Relaxed structures from a DFT study of these cases:
- the sublimation Mg2(C9H20NSi)4(s) → Mg2(C9H20NSi)4(g) (C9H20NSi has SMILES C[Si](C)(C)[N-]C1CCCCC1); molecular crystal
- the sublimation 1/2 Mg2(C9H20NSi)4(s) → MgC18H40N2Si2(g) (C9H20NSi has SMILES C[Si](C)(C)[N-]C1CCCCC1); molecular crystal
- gaseous Mg2(C9H20NSi)4 in the saturated vapor over solid Mg2(C9H20NSi)4 (C9H20NSi has SMILES C[Si](C)(C)[N-]C1CCCCC1); molecular crystal
- gaseous MgC18H40N2Si2 in the saturated vapor over solid Mg2(C9H20NSi)4 (C9H20NSi has SMILES C[Si](C)(C)[N-]C1CCCCC1); molecular crystal
- gaseous Mg2(C9H20NSi)4 (C9H20NSi has SMILES C[Si](C)(C)[N-]C1CCCCC1)
- gaseous MgC18H40N2Si2, the monomer of Mg2(C9H20NSi)4 (C9H20NSi has SMILES C[Si](C)(C)[N-]C1CCCCC1)

They can include metastable forms, forms that only their symmetry keeps from distorting, and reference structures, such as a clean host or a free molecule. Many lattices were held, and may come from another functional.

The crystal (Mg2(C9H20NSi)4), relaxed in rev-vdW-DF2 with the lattice free:
{"group": "P-1", "cell": {"a": 9.656, "b": 10.135, "c": 11.63, "alpha": 87.38, "beta": 77.42, "gamma": 76.51}, "sites": [["C", "2i", 0.0303, 0.212, 0.4819], ["C", "2i", 0.0388, 0.4402, 0.3097], ["C", "2i", 0.0819, 0.7839, 0.1192], ["C", "2i", 0.1543, 0.8526, 0.1968], ["C", "2i", 0.1817, 0.3382, 0.9566], ["C", "2i", 0.196, 0.7128, 0.0145], ["C", "2i", 0.2263, 0.7773, 0.7059], ["C", "2i", 0.2438, 0.1653, 0.2492], ["C", "2i", 0.2562, 0.2069, 0.7173], ["C", "2i", 0.2767, 0.8462, 0.5883], ["C", "2i", 0.284, 0.7554, 0.2342], ["C", "2i", 0.3052, 0.6258, 0.6969], ["C", "2i", 0.3254, 0.615, 0.0512], ["C", "2i", 0.3573, 0.0382, 0.9157], ["C", "2i", 0.3962, 0.6872, 0.1272], ["C", "2i", 0.4422, 0.8318, 0.5599], ["C", "2i", 0.4713, 0.6083, 0.6694], ["C", "2i", 0.4765, 0.3177, 0.4439], ["H", "2i", 0.0249, 0.1056, 0.5017], ["H", "2i", 0.0397, 0.7031, 0.1739], ["H", "2i", 0.0463, 0.4773, 0.2184], ["H", "2i", 0.0639, 0.5011, 0.6364], ["H", "2i", 0.0669, 0.7219, 0.4638], ["H", "2i", 0.0727, 0.9001, 0.2744], ["H", "2i", 0.1058, 0.4201, 0.9205], ["H", "2i", 0.1262, 0.2296, 0.5107], ["H", "2i", 0.1293, 0.4641, 0.3428], ["H", "2i", 0.1383, 0.334, 0.0522], ["H", "2i", 0.1442, 0.6602, 0.9607], ["H", "2i", 0.1713, 0.2823, 0.685], ["H", "2i", 0.1965, 0.9358, 0.1453], ["H", "2i", 0.218, 0.9538, 0.5922], ["H", "2i", 0.2401, 0.7917, 0.9578], ["H", "2i", 0.2435, 0.6765, 0.2919], ["H", "2i", 0.2454, 0.7988, 0.517], ["H", "2i", 0.2681, 0.5734, 0.7792], ["H", "2i", 0.27, 0.1695, 0.1522], ["H", "2i", 0.2723, 0.0582, 0.2759], ["H", "2i", 0.2734, 0.5783, 0.6257], ["H", "2i", 0.275, 0.821, 0.7703], ["H", "2i", 0.2824, 0.1144, 0.6632], ["H", "2i", 0.2867, 0.3681, 0.9431], ["H", "2i", 0.2874, 0.5299, 0.1011], ["H", "2i", 0.3172, 0.2176, 0.2802], ["H", "2i", 0.3345, 0.8103, 0.2877], ["H", "2i", 0.3476, 0.0136, 0.0098], ["H", "2i", 0.3545, 0.2489, 0.7016], ["H", "2i", 0.3575, 0.3267, 0.46], ["H", "2i", 0.373, 0.9431, 0.8667], ["H", "2i", 0.4053, 0.5708, 0.9718], ["H", "2i", 0.4447, 0.7645, 0.0731], ["H", "2i", 0.4591, 0.0735, 0.8867], ["H", "2i", 0.4727, 0.8857, 0.628], ["H", "2i", 0.4732, 0.5004, 0.3378], ["H", "2i", 0.4766, 0.8814, 0.4754], ["H", "2i", 0.4865, 0.615, 0.1563], ["H", "2i", 0.4961, 0.368, 0.5195], ["H", "2i", 0.4968, 0.3506, 0.2559], ["Mg", "2i", 0.0216, 0.918, 0.8939], ["N", "2i", 0.0398, 0.1165, 0.921], ["N", "2i", 0.0676, 0.8052, 0.7497], ["Si", "2i", 0.0486, 0.2504, 0.319], ["Si", "2i", 0.2023, 0.1727, 0.8791]]}

A free molecule (36 C, 80 H, 2 Mg, 4 N and 4 Si atoms), relaxed in rev-vdW-DF2:
126
pbc="F F F"
H 1.53 4.798 -5.746
H 2.79 5.259 -4.588
H -1.53 -4.798 5.746
H -2.79 -5.259 4.588
H -0.317 1.432 4.426
H -1.456 2.592 5.129
H 0.317 -1.432 -4.426
H 1.456 -2.592 -5.129
H 1.575 2.454 -4.916
H 3.209 2.948 -5.391
H 0.569 5.942 -3.712
H -0.042 4.289 -3.888
H -1.575 -2.454 4.916
H -3.209 -2.948 5.391
H -0.569 -5.942 3.712
H 0.042 -4.289 3.888
H 0.149 3.708 3.53
H -1.531 3.873 2.994
H -3.218 1.902 3.509
H -2.617 0.48 4.376
H -0.149 -3.708 -3.53
H 1.531 -3.873 -2.994
H 3.218 -1.902 -3.509
H 2.617 -0.48 -4.376
H 3.776 3.426 -2.994
H 3.247 1.748 -3.183
H 2.259 5.157 -2.037
H 0.632 4.741 -1.495
H -3.776 -3.426 2.994
H -3.247 -1.748 3.183
H -2.259 -5.157 2.037
H -0.632 -4.741 1.495
H -0.063 3.237 1.072
H 0.5 1.813 1.987
H -1.136 -0.103 2.487
H -2.819 0.023 1.912
H 0.063 -3.237 -1.072
H -0.5 -1.813 -1.987
H 1.136 0.103 -2.487
H 2.819 -0.023 -1.912
H 0.914 2.47 -2.545
H -0.914 -2.47 2.545
H -2.387 2.332 1.125
H 2.387 -2.332 -1.125
H 5.974 2.52 0.159
H 5.081 1.237 -0.694
H 5.474 2.752 -1.53
H 2.525 3.223 2.329
H 4.237 2.752 2.4
H 3.019 1.545 1.984
H 2.969 5.534 0.384
H 4.668 5.179 0.792
H 4.186 5.359 -0.906
H -5.974 -2.52 -0.159
H -5.081 -1.237 0.694
H -5.474 -2.752 1.53
H -2.525 -3.223 -2.329
H -4.237 -2.752 -2.4
H -3.019 -1.545 -1.984
H -2.969 -5.534 -0.384
H -4.668 -5.179 -0.792
H -4.186 -5.359 0.906
H -2.442 1.21 -3.747
H -1.662 -0.206 -3.028
H -0.724 1.283 -3.318
H -4.367 1.532 -0.015
H -4.675 1.584 -1.761
H -4.201 0.056 -0.988
H -1.158 3.837 -1.687
H -2.844 3.814 -2.25
H -2.491 3.969 -0.518
H 2.442 -1.21 3.747
H 0.724 -1.283 3.318
H 1.662 0.206 3.028
H 4.367 -1.532 0.015
H 4.675 -1.584 1.761
H 4.201 -0.056 0.988
H 1.158 -3.837 1.687
H 2.844 -3.814 2.25
H 2.491 -3.969 0.518
N 2.129 2.588 -0.825
N -2.129 -2.588 0.825
C 1.927 4.584 -4.739
C -1.927 -4.584 4.739
C -1.168 2.098 4.186
C 1.168 -2.098 -4.186
C 2.41 3.132 -4.651
C 0.869 4.881 -3.67
C -2.41 -3.132 4.651
C -0.869 -4.881 3.67
C -0.719 3.139 3.156
C -2.33 1.257 3.649
C 0.719 -3.139 -3.156
C 2.33 -1.257 -3.649
C 2.901 2.793 -3.239
C 1.385 4.525 -2.272
C -2.901 -2.793 3.239
C -1.385 -4.525 2.272
C -0.376 2.482 1.815
C -1.973 0.611 2.306
C 0.376 -2.482 -1.815
C 1.973 -0.611 -2.306
C 1.805 3.044 -2.182
C -1.805 -3.044 2.182
C -1.529 1.638 1.26
C 1.529 -1.638 -1.26
C 5.161 2.328 -0.562
C 3.296 2.602 1.845
C 3.86 4.966 0.071
C -5.161 -2.328 0.562
C -3.296 -2.602 -1.845
C -3.86 -4.966 -0.071
C -1.702 0.894 -2.991
C -4.025 1.141 -0.988
C -2.167 3.473 -1.448
C 1.702 -0.894 2.991
C 4.025 -1.141 0.988
C 2.167 -3.473 1.448
N -1.164 0.991 -0.049
N 1.164 -0.991 0.049
Mg 0.944 1.103 -0.258
Mg -0.944 -1.103 0.258
Si 3.529 3.1 0.031
Si -3.529 -3.1 -0.031
Si -2.225 1.595 -1.318
Si 2.225 -1.595 1.318

A free molecule (36 C, 80 H, 2 Mg, 4 N and 4 Si atoms), relaxed in rev-vdW-DF2:
126
pbc="F F F"
H 0.96 4.568 -5.563
H 2.348 5.033 -4.565
H -4.396 -4.323 -3.496
H -4.27 -5.198 -1.96
H 0.213 1.386 5.001
H -0.761 2.629 5.799
H 1.987 -0.394 -3.983
H 1.977 -1.984 -4.766
H 1.095 2.23 -4.726
H 2.659 2.713 -5.401
H 0.241 5.725 -3.44
H -0.38 4.069 -3.527
H -2.268 -3.126 -3.029
H -2 -4.874 -2.94
H -5.834 -3.273 -1.717
H -4.582 -2.155 -2.282
H 0.805 3.621 4.085
H -0.891 3.944 3.692
H -2.703 2.109 4.331
H -2.153 0.63 5.132
H -0.292 -1.38 -3.828
H 0.364 -2.846 -3.079
H 2.969 -3.034 -2.747
H 3.99 -1.683 -3.264
H 3.525 3.198 -3.099
H 2.952 1.524 -3.197
H 2.117 4.963 -1.959
H 0.562 4.53 -1.238
H -2.159 -4.796 -0.438
H -0.903 -3.689 -1
H -4.454 -3.856 0.279
H -4.729 -2.106 0.214
H 0.331 3.224 1.646
H 0.861 1.737 2.49
H -0.885 -0.034 3.117
H -2.598 0.228 2.689
H -0.611 -1.329 -1.389
H 0.471 -0.014 -1.915
H 2.979 -0.199 -1.524
H 3.665 -1.659 -0.8
H 0.741 2.26 -2.274
H -2.551 -1.806 -0.918
H -2.033 2.517 1.893
H 1.382 -2.69 -0.725
H 4.657 2.498 2.195
H 3.009 3.159 2.294
H 3.276 1.425 1.962
H 4.374 4.982 -1.274
H 5.128 4.856 0.327
H 3.415 5.328 0.185
H 5.332 2.088 -1.883
H 6.12 2.149 -0.29
H 5.049 0.79 -0.705
H -1.699 -3.533 4.748
H -1.473 -1.861 4.227
H -0.376 -3.145 3.636
H -4.397 -1.684 3.25
H -5.154 -3.099 2.489
H -4.497 -3.225 4.136
H -1.648 -5.551 2.007
H -3.367 -5.524 1.551
H -2.91 -5.636 3.263
H -3.031 1.413 -2.794
H -2.319 -0.127 -2.287
H -1.268 1.251 -2.725
H -4.224 1.589 1.2
H -4.818 1.381 -0.459
H -4.038 0.019 0.387
H -3.223 3.84 -1.211
H -2.367 4.054 0.327
H -1.446 3.873 -1.183
H 0.885 -3.792 1.781
H 2.368 -4.001 2.751
H 2.45 -4.06 0.981
H 2.049 0.129 3.528
H 2.41 -1.45 4.238
H 0.755 -1.081 3.754
H 4.629 -2.184 1.004
H 4.591 -1.619 2.683
H 4.445 -0.45 1.353
N 2.178 2.422 -0.74
N -2.125 -2.434 1.057
C 1.472 4.359 -4.608
C -4.029 -4.24 -2.459
C -0.593 2.124 4.834
C 1.887 -1.478 -3.79
C 1.959 2.906 -4.57
C 0.548 4.665 -3.425
C -2.512 -4.033 -2.442
C -4.744 -3.101 -1.728
C -0.138 3.138 3.779
C -1.863 1.392 4.39
C 0.514 -1.755 -3.176
C 3.001 -1.931 -2.843
C 2.617 2.576 -3.226
C 1.227 4.323 -2.094
C -1.994 -3.864 -1.009
C -4.22 -2.94 -0.296
C 0.031 2.478 2.406
C -1.677 0.743 3.014
C 0.401 -1.116 -1.788
C 2.859 -1.297 -1.454
C 1.667 2.847 -2.045
C -2.698 -2.708 -0.27
C -1.234 1.747 1.945
C 1.489 -1.586 -0.817
C 3.649 2.444 1.752
C 4.195 4.672 -0.232
C 5.186 1.878 -0.811
C -1.422 -2.907 3.883
C -4.327 -2.78 3.14
C -2.64 -5.17 2.299
C -2.203 0.965 -2.218
C -4.003 1.11 0.232
C -2.336 3.523 -0.637
C 1.96 -3.554 1.829
C 1.806 -0.944 3.465
C 4.154 -1.459 1.682
N -1.038 1.094 0.604
N 1.301 -0.948 0.533
Mg 1.029 1.12 0.179
Mg -0.797 -0.985 0.933
Si 3.715 2.845 -0.101
Si -2.624 -3.282 2.468
Si -2.332 1.644 -0.464
Si 2.279 -1.693 1.797

A free molecule (18 C, 40 H, 1 Mg, 2 N and 2 Si atoms), relaxed in rev-vdW-DF2:
63
pbc="F F F"
H -3.696 -4.814 2.75
H -1.991 -4.701 3.22
H 4.334 1.012 -2.544
H 4.602 1.413 -4.249
H -3.92 -2.336 2.846
H -3.316 -2.946 4.394
H -2.171 -4.989 0.751
H -3.232 -3.577 0.642
H 3.243 -0.694 -3.996
H 2.338 0.57 -4.841
H 2.749 3.078 -4.179
H 3.934 3.444 -2.917
H -0.98 -2.35 3.752
H -2.024 -0.916 3.653
H -0.291 -3.552 1.566
H -0.899 -2.937 0.019
H 0.878 -0.508 -3.13
H 2.075 -0.154 -1.863
H 2.497 2.311 -1.204
H 1.584 3.591 -2.02
H -2.299 -1.274 1.216
H 0.553 1.906 -3.53
H 1.875 0.272 4.725
H 0.346 1.022 4.194
H 0.338 -0.597 4.925
H 2.565 0.135 0.579
H 3.141 0.733 2.127
H 1.769 1.529 1.391
H 2.368 -2.738 1.786
H 3.066 -2.087 3.295
H 1.56 -3.026 3.342
H -3.564 2.279 -0.234
H -2.107 2.112 0.744
H -2.777 0.706 -0.14
H -0.833 4.47 -2.678
H -2.426 4.627 -1.909
H -0.951 4.553 -0.906
H -2.715 0.63 -3.245
H -3.471 2.241 -3.381
H -1.927 1.911 -4.193
Mg 0.003 0.393 0.061
N -0.278 -0.804 1.557
N -0.061 1.466 -1.546
C -2.798 -4.178 2.674
C 3.824 1.34 -3.47
C -3.05 -2.818 3.331
C -2.385 -4.009 1.209
C 2.775 0.295 -3.863
C 3.175 2.706 -3.228
C -1.829 -1.902 3.198
C -1.169 -3.085 1.08
C 1.652 0.216 -2.824
C 2.063 2.611 -2.179
C -1.411 -1.71 1.731
C 0.988 1.576 -2.557
C 0.898 0.071 4.252
C 2.221 0.529 1.554
C 2.122 -2.28 2.757
C -2.576 1.791 -0.205
C -1.436 4.152 -1.811
C -2.509 1.712 -3.278
Si 1.124 -0.692 2.539
Si -1.567 2.27 -1.74

A free molecule (18 C, 40 H, 1 Mg, 2 N and 2 Si atoms), relaxed in rev-vdW-DF2:
63
pbc="F F F"
H 3.549 2.313 4.59
H 2.093 1.34 4.323
H -0.436 -2.183 -4.462
H -0.41 -3.912 -4.852
H 4.252 1.978 2.228
H 3.987 0.407 2.999
H 1.526 3.763 4.201
H 2.751 4.01 2.948
H 1.586 -3.245 -3.466
H 0.579 -4.438 -2.633
H -2.02 -4.382 -3.009
H -2.697 -3.167 -4.103
H 1.732 0.237 1.964
H 2.958 0.499 0.697
H 0.249 2.225 2.687
H 0.477 3.801 1.914
H 1.221 -2.626 -1.046
H 0.554 -1.4 -2.155
H -2.001 -1.334 -2.541
H -3.034 -2.5 -1.7
H 2.418 2.906 0.639
H -1.02 -3.618 -0.756
H -1.835 1.589 -1.758
H -1.25 2.431 -3.192
H -0.498 0.903 -2.735
H 2.64 3.686 -1.808
H 1.601 3.801 -3.242
H 2.29 2.227 -2.761
H 0.284 5.101 -0.265
H -0.672 5.071 -1.761
H -1.336 4.368 -0.261
H -2.258 -0.646 3.485
H -2.108 0.419 2.088
H -0.653 -0.317 2.832
H -4.234 -2.573 2.172
H -4.252 -1.523 0.729
H -3.902 -3.259 0.568
H -1.195 -4.421 1.687
H -0.099 -3.342 2.578
H -1.7 -3.751 3.251
Mg -0.211 0.107 0.018
N 0.695 1.814 0.046
N -1.062 -1.627 -0.015
C 2.799 2.035 3.831
C -0.521 -3.195 -4.021
C 3.472 1.32 2.656
C 2.033 3.272 3.353
C 0.6 -3.393 -2.996
C -1.897 -3.341 -3.364
C 2.46 0.977 1.558
C 1.016 2.907 2.267
C 0.434 -2.45 -1.801
C -2.049 -2.381 -2.18
C 1.669 2.198 1.065
C -0.942 -2.569 -1.126
C -0.918 1.839 -2.323
C 1.854 3.164 -2.379
C -0.418 4.491 -0.858
C -1.703 -0.504 2.543
C -3.741 -2.374 1.206
C -1.155 -3.52 2.32
Si 0.343 2.821 -1.301
Si -1.898 -2.03 1.431
